With rev-vdW-DF2, we obtain for AlH(CH3)2_ad → AlH(CH3)_ad + CH3_ad on Cl-precovered Al3Ti(110) (Al-term., 10.0 Cl_ad/nm²) (1.4 nm² of surface per periodic cell) (remark: this method missed its lab check on clean surfaces' barriers; the surface itself rearranges; an adsorbed state may be short-lived; the layer has a lower arrangement that the search missed; may include a further rebuilding of the surface; only an estimate, as no saddle converged) a reaction barrier measured from the adsorbed reactant of 1.08 eV. Calculations on substitutional P on the Te site in rhombohedral dibismuth tritelluride in R-3m (at the 6c lattice site, which has 3 bismuth and 2 tellurium atoms as neighbours (mean distance 3.36 Å)) with r²SCAN+rVV10 with HSE06 band edges (remark: this method missed its lab check) yield a highest stable charge q of 0.00 e and a lowest value of q among the stable charge states of -1 e. With r²SCAN+rVV10, we obtain for the etch step *NH + HF(g) → F (on 1 Ga) + *NH-H (HF splitting its H-F bond) on (10-10) surface of GaN with one OH bonded to each outermost gallium atom and one H to each outermost nitrogen atom (computational cell spanning 0.99 nm² in the surface plane) (remark: charges from the smooth valence density) a total Bader charge of the gas-derived atoms at the transition state of -0.18 e and a total QTAIM charge of the gas-derived atoms with the reaction products adsorbed of -0.27 e. Calculations on substitutional Si on the Y site in bixbyite yttrium sesquioxide (Y site with 6 O ligands, mean bond length 2.28 Å, net spin moment 0 μB when the charge is -1 and 1 μB when it is -2, metastable geometry at charge -2) with HSE06 (remark: it has rearranged away from the named sites) yield a generalized coordinate change ΔQ, charge states -1/-2 of 2.82 amu^½ Å and a maximum displacement of any atom between the q = -1 and q = -2 geometries of 0.14 Å. Calculations on vacancy-mediated In diffusion in tetragonal niobium trialuminide in I4/mmm (Al-substitutional, in a pair with V_Al, rich limits at Δμ_i = 0 or zero vacancy formation energy, whichever is reached first, without other compounds) with optB86b-vdW on r²SCAN geometries (remark: the same calculation in r2SCAN missed its lab check; diffusion in real samples may be far faster) yield a diffusion activation energy at the equilibrium vacancy concentration under Nb-rich conditions of 2.30 eV and a diffusion activation energy at the equilibrium vacancy concentration under Al-rich conditions of 2.86 eV. Calculations on substitutional vanadium on the Al site in cubic ordered Ga0.75Al0.25P in P-43m (alloy with ordered site occupancies) with r²SCAN with HSE06 band edges (remark: this method missed its lab check) yield a highest stable charge q of 1 e and a lowest value of q among the stable charge states of -1 e. Calculations on a silicon vacancy close to the Si(001)/HfO2 interface (0.3 Å into the Si from interface 2, the lower (001) face of Si against HfO2, at a site bonded to 2 O + 2 Si) with TASK (remark: one site in one model; includes a wider rearrangement of the stack; the same calculation in HSE06 missed its lab check) yield a +2/0 CTL with respect to the VBM of Si of 0.10 eV. With harmonic transition-state theory on r²SCAN+rVV10//rev-vdW-DF2, we obtain for *O3 → *O2 + *O on Ir(111) predosed with oxygen to 5.8 atoms nm⁻² (1.03 nm² of surface per periodic cell) (remark: the same calculation in rev-vdW-DF2 missed its lab check on clean surfaces' barriers; any barrier to entering the layer is left out; no saddle was found on the path) a log10 γ (reaction probability per gas-phase collision with the surface, no blocking by the layer, 300 °C) of 0.0. Calculations on H interstitial in amorphous In-Ga-Zn-O (In:Ga:Zn = 1:2:1) (E_F − E_CBM = 0, Δμ = 0 with respect to ½H2) with DD-PBE0 (remark: a learned potential made the glass; the activation energy is too high, to judge by measurements) yield a standard deviation among samples of the sum E_f(most stable site) + long-range E_m, charge +1 of 0.16 eV. With r2SCAN, we obtain for Ir in solid solution in hexagonal tantalum(III) nitride in P-62m (chemical-potential range limited by precipitation of the pure elements or by vacancies forming spontaneously, without other compounds as competing phases) (remark: not checked against measurements; may not be converged with the cell's size; this route is in doubt) an equilibrium E_a for interstitial diffusion from the ground-state site, Ta-rich of 7.05 eV and an equilibrium E_a for interstitial diffusion from the ground-state site, N-rich of 9.74 eV. With PBEsol, we obtain for scandium-doped HfO2 in the polar Pca2_1 phase, Sc on 12.5% of cation sites with compensating V_O on 3.12% of O sites ((001) film, ε_xx = ε_yy = +2%, single SQS cell (Hf28Sc4O62), lowest unconstrained switching pathway found, 32 f.u. switched) (remark: not checked against measurements; the path passes a structure below both polar states) a ferroelectric switching energy barrier of 23.1 meV per formula unit. Calculations on a shorted capacitor of polar (Pca21) Hf0.5Zr0.5O2 (001) between Si-ended WSi2(001) electrodes (8 cation planes thick, ordered alloy, tetragonal WSi2 strained to fit the film, abrupt single-domain model, polarization counted from cubic fluorite) with r²SCAN+rVV10 (remark: this method missed its lab check; includes any change in the interface's bonding) yield an n-type SBH difference between polarization states (away from minus toward the electrode) of -0.90 eV and an effective screening length λ of -0.061 Å.